Calculations on a neutral hydrogen interstitial defect in As4 Ca1 Rh6 [P-6m2] (33-atom cell) with r²SCAN yield a largest shift of a host atom of 0.218 Å.
With HSE, we obtain for a (100) surface slab of Ge3 O8 Zn2 (about 10 Å thick (on the ordered crystal's own axes), with Mg for the outermost Zn) a theoretical smallest direct gap of 4.529 eV.
Calculations on a neutral nitrogen monovacancy (site 8 of 8) in Ga3 In1 N4 [P3m1] (48-atom cell) with r²SCAN yield a mean outward shift of the defect site's first shell of neighbours of -0.056 Å and a largest shift of a host atom of 0.291 Å.
With r2SCAN+SOC, we obtain for the (11-20) surface of MgYPt2Si2 [P-3m1] (4.2 Å film) a work function of 4.16 eV.